Calculated properties

Compound  Case  Functional  Remark  Cation Bader charge averaged over cation layer 7 (layer 1 at the face with the higher vacuum level) [e]  Cation Bader charge averaged over cation layer 8 (layer 1 at the face with the higher vacuum level) [e]
free-standing (201) slab of antipolar orthorhombic (Pbca) Hf0.5Zr0.5O2 with 8 cation layers  indices based on a 10.0 × 5.2 × 5.1 Å unit cell, layered Hf/Zr ordering, 3 adsorbed H2O per face, 75 Å² surface cell  r2SCAN+rVV10  not checked against measurements; sensitive to the arrangement of H  2.67  2.64